{"compound": "CaAl2S4", "space_group": "I422", "method": "PBEsol+SOC", "Hill-averaged shear modulus GH [GPa]": 25.71, "VRH-averaged elastic modulus E [GPa]": 64.49, "elastic tensor component C11 [GPa]": 60.30, "elastic tensor component C12 [GPa]": 31.39, "elastic tensor component C13 [GPa]": 20.45}